DFT results

Formula; Space group; System; Theory; Remark; Result
diamond cubic Si; Fd-3m; Al on Si's site next to interstitial C, net spin 0 μB at charge +1 and 1 μB at charge 0, in a metastable form at charge +1; DFT-r2SCAN; "the same atoms are lower as another defect; one charge would lose its carrier to a band"; "mass-weighted displacement ΔQ between the charge states (+1/0) 1.02 amu^½ Å; largest displacement of an atom between the charge states (+1/0) 0.12 Å"
zinc-blende GaAs; F-43m, No. 216; complex of a missing As atom and a substitutional Be impurity at the Ga site, net spin 1 μB at charge -1 and 0 μB at charge -2; DD-r2SCAN; "one charge is never the lowest (negative U); the pair isn't bound at some charges"; "mass-weighted displacement ΔQ between the charge states (-1/-2) 8.50 amu^½ Å; largest displacement of an atom between the charge states (-1/-2) 0.75 Å"